compound  theory  remark  result
gaseous RuO  ωB97M-V//PBE0-D3(BJ)  spin-orbit coupling is treated only roughly  energy of the broken-symmetry triplet relative to the quintet 35.8 kJ/mol; energy of the broken-symmetry singlet relative to the quintet 59.4 kJ/mol
gaseous NbBr  ωB97M-V//PBE0-D3(BJ)  -  energy of the broken-symmetry triplet relative to the quintet 57.5 kJ/mol
gaseous MoO  ωB97M-V//PBE0-D3(BJ)  -  energy of the broken-symmetry triplet relative to the quintet 26.1 kJ/mol; energy of the broken-symmetry singlet relative to the quintet 52.5 kJ/mol
gaseous VCl  PBE0-D3(BJ)  -  energy of the broken-symmetry triplet relative to the quintet 78.4 kJ/mol
gaseous VF  ωB97M(2)//PBE0-D3(BJ)  -  energy of the broken-symmetry triplet relative to the quintet 52.0 kJ/mol